compound, space group, system, method, volume [Å³ per atom]
Sn3PtS4Se4, P3m1, -, HSE06+D3(BJ), 21.9
TaNbW2, Fm-3m, -, DFT (LDA), 16.1
LuWO4, P2/c, +1.6% biaxial strain in the (010) plane, MACE-MPA-0 (machine-learned potential), 12.3
Ga3AlNAs3, Amm2, -, PET-MAD-S 1.6 (machine-learned potential), 19.7
Mg3MoP4, Pmn21, -, DFT-r2SCAN, 23.7
NiYScSiO6, R3, -, DFT-HSE06, 10.0
SrCuP, F-43m, -, DFT-PBEsol, 22.4
Ti2WPd, P4/mmm, -, DFT-PBEsol, 15.4
Sn3SbO4F3, R3, -, DFT-r2SCAN, 17.9
La3ScO, Pm-3m, -, sX-LDA, 26.1
RbFeF6, R-3m, -, DFT-r2SCAN, 15.2
In3AlN2As2, Cm, -, DFT-HSE06, 21.6